Crystal  Symmetry  Functional  Plasma energy [eV]  RMS Fermi velocity [×10⁵ m/s]  ρλ [×10⁻¹⁶ Ω m²]  ω_p,min [eV]  Maximum Drude plasma frequency [eV]  ρλ along the most favorable axis [×10⁻¹⁶ Ω m²]
monoclinic CaLa6Mg2  C2/m, No. 12  DFT (r2SCAN)  2.27  2.84  29.0  1.88  2.45  25.2
Eu6RuO12  R-3  DFT (r2SCAN)  0.68  0.63  72.5  0.58  0.73  63.1
orthorhombic Mg6In5Bi  Immm, No. 71  DFT (r2SCAN)  7.51  11.7  10.7  6.93  7.96  9.70
Pd5Te2  C2/c  DFT (r2SCAN)  3.22  3.68  18.7  2.72  3.63  14.9
monoclinic Zr2NiAl  P21/m, No. 11  DFT (r2SCAN)  3.03  2.95  17.2  2.17  3.53  12.6
orthorhombic ScZr3Ir4  Pmmm, No. 47  DFT (r2SCAN)  5.42  5.13  9.36  4.30  6.83  5.86
tetragonal Sc5Ru4Ga  P4/mmm, No. 123  DFT (r2SCAN)  5.68  6.23  10.1  4.61  6.15  8.60
monoclinic Y4Rh2Zn5  P2/m, No. 10  DFT (r2SCAN)  4.00  4.39  14.7  3.81  4.21  13.8
tetragonal TeSe  I4/m, No. 87  r2SCAN+rVV10  5.99  10.3  15.9  2.24  9.88  6.47
VPd5Pt5  P1  DFT (r2SCAN)  3.30  2.47  13.2  3.15  3.52  11.8
tetragonal Sc4Mg5Zr  P4/mmm, No. 123  DFT (r2SCAN)  2.89  2.74  18.6  2.19  3.18  15.8
tetragonal Fe5NiRh2  I4/mmm, No. 139  DFT (r2SCAN)  4.79  4.02  13.2  4.73  4.90  12.6